DFT results

Compound & Space group & Case & Method & Magnetic moment of Sn [μB] & Relaxation volume [Å³] & Shortest Sn-Ti distance [Å] & Shortest Sn-Al distance [Å] \\
\hline
Ti$_2$AlC & P6$_3$/mmc, #194 & added Sn atom, on an Al site, having kicked out the Al atom & r2SCAN meta-GGA & 0 & 15.2 & 2.89 & 3.09 \\